Nb(SeO3)F3 [R-3] by r²SCAN+rVV10 → density 4.06 g/cm³, energy above competing phases 45 meV/atom, cohesive energy 4.85 eV/atom
Ti9W2O24 [C2/m] by r²SCAN+U → density 4.67 g/cm³, energy above competing phases 14 meV/atom
Ti3O3N2(100) slab [Cmcm] by DFT-r2SCAN → surface energy 1.1 J/m²
Rb4SrGd2ThO8 [C2/m] by DFT-HSE06 → calculated band gap 4.9 eV
Cs6ZnAs2Se [R-3m] by DFT-HSE06 → calculated least direct gap 1.91 eV, calculated band gap with spin-orbit coupling 1.53 eV
ordered Cs1.5K0.5WS4 [Pbcn] by HSE06+D3 → calculated band gap 2.9 eV
CsIn2SbTe2 [P-4m2] by r²SCAN+rVV10 → net magnetic moment 0.0 μB per atom
ScAg3Hg2 [C2/m] by DFT-r2SCAN → density 11.01 g/cm³, energy above competing phases 44 meV/atom, cohesive energy 2.41 eV/atom, states at Fermi level 0.40 per eV per atom
Sc4CuAl7 [R-3m] by DFT-r2SCAN (remark: the magnetic order is undecided) → largest atomic moment 0.15 μB, magnetisation 0.05 T, size of the spin polarisation at Fermi level 6 %, lead of parallel spins over the best other order 2 meV per magnetic atom
LiRhCdSn [R-3m] by r²SCAN+rVV10 → density 8.53 g/cm³, energy above competing phases 16 meV/atom, cohesive energy 3.46 eV/atom, states at Fermi level 0.29 per eV per atom
Al2(CO3)3 [P63/m] by DFT-HSE06 → calculated band gap 7.3 eV
Sr2LaCuNi2Te2O12 [P21] by r²SCAN+U → density 6.16 g/cm³, energy above competing phases 82 meV/atom